{"formula": "B3 BeSe", "case": "hydrogen at an interstitial site (H_i)", "xc": "r2SCAN, against HSE06's band edges", "depth of the defect's deepest level from the nearer band edge [eV]": 1.67, "position of the defect's donor level below E_CBM [eV]": 1.82, "acceptor level of interstitial hydrogen above the valence-band maximum [eV]": 1.67}
{"formula": "beta-V2O5", "case": "hydrogen at an interstitial site (H_i)", "xc": "r2SCAN+rVV10, against HSE06's band edges", "depth of the defect's deepest level from the nearer band edge [eV]": 0.22, "H_i donor level below the CBM [eV]": 0.22}
{"formula": "Pr2SiO4(CN2)", "sg": "P-1, no. 2", "case": "calcium substitutional on praseodymium (Ca_Pr)", "xc": "r2SCAN, against HSE06's band edges", "remark": "4f levels left out", "depth of the defect's deepest level from the nearer band edge [eV]": 0.94, "energy of the defect's acceptor level (E_VBM = 0) [eV]": 0.94}
{"formula": "CdBr2 (cadmium bromide)", "sg": "R-3m, no. 166", "case": "hydrogen at an interstitial site (H_i)", "xc": "r2SCAN+rVV10, against HSE06's band edges", "depth of the defect's deepest level from the nearer band edge [eV]": 0.97, "H_i donor level below the CBM [eV]": 0.97, "energy of the defect's acceptor level (E_VBM = 0) [eV]": 3.09}